DFT (PBE) gives the (100) surface of monoclinic WP2 (thickness t = 3.7 Å) a surface energy of 1.48 J/m^2.
SevenNet-0 (machine-learned potential) gives the (100) surface of orthorhombic MnYO3 (Pnma) (thickness t = 5.6 Å) a surface energy of 0.98 J/m^2.
r2SCAN meta-GGA gives the (10-10) surface of ZrSiC2 (P63mc) (thickness t = 11.4 Å) a surface energy of 1.16 J/m^2.
DFT (PBEsol) gives the (100) surface of CoNi2Si6 (I4/mmm) (3.8 Å film) (remark: doubtful: it includes the strain energy of another functional's geometry) a surface energy of 1.80 J/m^2.
RPBE predicts that the (001) surface of CuMgAs (P4/nmm) (thickness t = 19.0 Å) (remark: doubtful: it includes the strain energy of another functional's geometry) has a surface energy of 0.46 J/m^2.
DFT (PBE) gives the (10-10) surface of α-Zr (P63/mmc) (thickness t = 13.8 Å) (remark: doubtful: it includes the strain energy of another functional's geometry) a surface energy of 1.65 J/m^2. As measured, Zr (α (hcp), P63/mmc) has a mean surface energy of 1.9 J/m².
PET-OMat-S (machine-learned potential) gives the (010) surface of NiPtSi2 (Pmc21) (thickness t = 11.6 Å) a surface energy of 1.83 J/m^2.
DFT (PBE) gives the (101) surface of D0c AlPt3 (thickness t = 4.5 Å) (remark: doubtful: it includes the strain energy of another functional's geometry) a surface energy of 1.65 J/m^2.
PET-OMAD-S (machine-learned potential) gives the (100) surface of Al5P4As (Imm2) (3.9 Å film) a surface energy of 0.81 J/m^2.
SevenNet-l3i5 (machine-learned potential) predicts that the (010) surface of orthorhombic CaF2 (thickness t = 5.3 Å) has a surface energy of 0.51 J/m^2. Experiment gives CaF2 (fluorite, Fm-3m) a surface energy of 0.45 J/m² (controlled cleavage).
DFT (PBE) gives the (010) surface of SnNiLa2O6 (P21/c) (thickness t = 8.7 Å) a surface energy of 0.98 J/m^2.
DFT (PBE) gives the (100) surface of BaLaGaO4 (I4mm) (4.0 Å film) a surface energy of 0.65 J/m^2.